Calculated properties

With PET-OMat-S (machine-learned potential), we obtain for cubic AgCu4Au in F-43m (remark: without LO-TO splitting) a highest zone-center phonon of 322 cm-1. Calculations on rhombohedral Cd3MgSeTe3 in R3m with SevenNet-0 (machine-learned potential) (remark: without LO-TO splitting) yield a highest zone-center phonon of 238 cm-1. Calculations on Ba2AlVO6 in Fm-3m with PET-MAD-S 1.6 (machine-learned potential) (remark: without LO-TO splitting) yield a highest zone-center phonon of 702 cm-1. With PET-MAD-S 1.6 (machine-learned potential), we obtain for rhombohedral InGa4P2Bi3 in R3m (remark: without LO-TO splitting) a highest zone-center phonon of 339 cm-1. With optB88-vdW, we obtain for orthorhombic AlIn3P3Sb in Pmm2 (remark: without LO-TO splitting) a highest zone-center phonon of 378 cm-1. With GGA-PBEsol, we obtain for orthorhombic ordered ScGa0.5Al1.5 in Pmm2 (remark: without LO-TO splitting) a highest zone-center phonon of 402 cm-1. With SevenNet-l3i5+D3(BJ) (machine-learned potential), we obtain for rhombohedral LaFClI in R3m (remark: without LO-TO splitting) a highest zone-center phonon of 276 cm-1. Calculations on tetragonal KCsH2I4 in I422 with HSE (remark: doubtful: two programs disagree under PBEsol; without LO-TO splitting) yield a highest zone-center phonon of 682 cm-1.